Computed values

r2SCAN+rVV10 predicts that an unsupported 6-cation-layer (010) slab cleaved from ferroelectric o-Hf$_{0.5}$Zr$_{0.5}$O$_2$ (Pca21) (polar axis along c, alternating Hf and Zr planes, 2 HF adsorbed per 27 Å² surface cell on each side) (remark: not checked against measurements) has an average bond length d of surface F atoms with 1 cation neighbor of 1.93 Å, an average Bader charge q(F) at surface sites with 1 nearest-neighbour cation of -0.71 e, an average bond length of 4-fold coordinated surface O of 2.17 Å, a mean net Bader charge of surface O coordinated to 4 metal atoms of -1.34 e, an average M–OH bond length for surface OH coordinated to 2 cations of 2.15 Å and a ⟨q$_{Bader}$⟩ of μ_2-OH at the surface of -0.66 e.
r2SCAN+rVV10 gives a substrate-free ZrO$_2$ film 5 cation layers thick, cut parallel to the (111) plane of the monoclinic P21/c crystal (2 O per face in a 49 Å² surface unit cell, each replaced with 2 F) (remark: not checked against measurements) an average bond length d of surface F atoms with 1 cation neighbor of 1.91 Å, an average Bader charge q(F) at surface sites with 1 nearest-neighbour cation of -0.69 e, an average bond length of 2-fold coordinated surface F of 2.14 Å, a mean net Bader charge of surface F coordinated to 2 metal atoms of -0.76 e, an average bond length of 3-fold coordinated surface O of 2.13 Å and a mean net Bader charge of surface O coordinated to 3 metal atoms of -1.30 e.